Calculated properties

DFT (PBEsol) predicts that RbCuZnS2 (Cmme) has a bulk modulus B_0 of 27 GPa.
DFT (PBEsol) gives tetragonal La2Zn5Al3 (P-4m2) a bulk modulus B_0 of 78 GPa.